formula	space group	method	net magnetization [Bohr magnetons per atom]
CuAgZn2	I4/mmm	DFT (r2SCAN)	0.00
Ir9In5B4	P-62m	DFT (PBE)	0.00
LaYCu6S8	Cm	DFT (r2SCAN)	0.00
BaZr2O5	C2/m	DFT (r2SCAN)	0.00
Zr2Ni21B6	Fm-3m	DFT (r2SCAN)	0.00
szmikite (MnSO4·H2O)	-	r2SCAN+U	0.00
Li2TaSbO6	R-3	r2SCANh	0.00
MnNi2GaH	P4/mmm	DFT (r2SCAN)	0.00
Hg3Te2Cl2	I213	r2SCAN+rVV10	0.00
Lu4Hf4Ni2Al9	P-6m2	DFT (r2SCAN)	0.03
BaSrPtH6	Pbam	DFT (r2SCAN)	0.00
Li4Ta5Os4Al3	P-43m	DFT (PBE)	0.00
AgTaO2(TeO3)	C2/m	DFT (r2SCAN)	0.00
Cs2HfI6	Fm-3m	DFT (PBE)	0.00
zircon-type yttrium chromate(V)	-	DFT (r2SCAN)	0.17
Cs2Cr2Se3	P21/m	DFT (PBE)	0.00
Li7Al	Fm-3m	DFT (PBE)	0.00
cubic titanium trialuminide	-	DFT (PBE)	0.00
FePdF6	P-1	r2SCAN+U	0.12
Ta2WOs3	P63/mmc	DFT (r2SCAN)	0.00
FeN3O3Cl	P63mc	r2SCAN+rVV10	0.00
IrSi3BAs4	P1	DFT (r2SCAN)	0.00
Ba2SiP4	I-42d	DFT (r2SCAN)	0.00
Zr3Rh2IrBi3	Imm2	r2SCAN+D4	0.00